With MEAM (force field), we obtain for tetragonal MnFeCo<sub>2</sub> intermetallic (P4mm) an elastic constant C44 of 80.79 GPa, a Poisson's ratio (Hill average) of 0.344, a longitudinal speed of sound in a polycrystal of 5.657 km/s, a transverse speed of sound in a polycrystal of 2.756 km/s and an elastic Debye temperature of 408.3 K.
With SevenNet-l3i5 (machine-learned potential), we obtain for trigonal GaAlBi<sub>2</sub> intermetallic (P3m1) an elastic constant C44 of 9.76 GPa.